First-principles data

At the a mean-field microkinetic model on RPBE//rev-vdW-DF2 (worse than guessing on published processes) level, thermal atomic layer deposition of rhodium from [Rh(C2H4)2(acac)] and HCOOH on the Rh(111) surface (doses: 10 Pa for 2 s then 100 Pa for 10 s, with 5 s purges, acac: acetylacetonate) (remark: this model missed its lab check; the model has no sink for the precursor's carbon, so any that stays limits growth; no growth of Rh; that may be false, as this functional puts deposition too far uphill) shows a net Rh GPC at 100 °C of 0.00 atoms/nm², a net Rh GPC at 200 °C of 0.00 atoms/nm², a net Rh GPC at 300 °C of 0.00 atoms/nm² and a net Rh GPC at 400 °C of 0.00 atoms/nm².